Simulation summary

1. gaseous BeS⁺, doublet, cation of: beryllium monosulfide: ωB97X-D3(BJ) Be-S distance 1.839 Å